Q: What does rev-vdW-DF2 give for the reaction N2O* → NO* + N* on Ru(0001) precovered with 1.3 cod per nm² (1.59 nm² cell, cod: 1,5-cyclooctadiene) (remark: this method missed its lab check on clean surfaces' barriers; the clean surface's value is doubtful; the clean surface's cell may differ in width)?
A: The energy of the transition state less that on the clean surface, both relative to the gas is -0.14 eV.